Computed values

We ran rev-vdW-DF2 on the step Rh(acac)(CO)2* → Rh(CH3C(O)CHC(CH2)O)(CO)2* + H* on the (211) surface of rhodium precovered with 7.9 O atoms per square nanometre (1.78 nm² cell, acac: acetylacetonate) (remark: the layer rearranges into a higher form than its reference, and a lower one may exist) and found that its C-H distance in the transition state (breaking bond) is 1.55 Å, its magnitude of the transition state's imaginary frequency (rigid slab) is 932 cm-1, its net Bader charge on the adsorbate in the transition state is 0.01 e and its zero-point correction to the forward barrier is -0.18 eV.